DFT results

Crystal & Symmetry & System & Method & Remark & Density of states within about 0.4 eV of the Fermi energy [states/eV per atom] \\
\hline
RhThSi$_{3}$ & I4mm & neutral vacancy on the Si sublattice (5-fold site), 25-atom simulation cell & PBEsol & - & 0.434 \\
W$_{4}$VGe$_{3}$Si$_{7}$ & Cm & - & LDA & doubtful: the average over energy may be far from the value at the Fermi level itself, and can even change the other way & 0.250 \\
TaYSe₆ & Pm & - & PBE+D3(BJ) & - & 0.269 \\
PdPtTe2Se2 & P3m1 & - & PBEsol & - & 0.385 \\